Calculated properties

compound, system, theory, remark, ²H C_Q [MHz], quadrupolar asymmetry parameter ηQ
amorphous In-Zn-O with In:Zn = 2:1, "H atom (of a hydroxyl; nearest O at 0.976 and 1.93 Å; its O has Zn at 2.00 Å (which has 4 O), Zn at 2.08 Å (5 O), In at 2.30 Å (6 O)) at interstitial H (charge -1; as a hydroxyl; nearest metals Zn at 2.4 Å, Zn at 2.5 Å, In at 2.7 Å, In at 2.8 Å and In at 3.0 Å)", HSE06 on r2SCAN geometries, "such values missed their lab check, which had only other elements; a learned potential made the glass; metals trap two of the electrons, and in HSE06 such forms are almost never as stable as charge +1; includes a lasting rearrangement of the glass", 0.261, 0.03